## Ti2Pt2AlAs in Pmn21
PET-OMAD-S (machine-learned potential) results
remark: without LO-TO splitting
highest zone-center phonon: 421 cm⁻¹

## MgCdZnO3 in Imm2
GGA-PBEsol results
remark: without LO-TO splitting
highest zone-center phonon: 548 cm⁻¹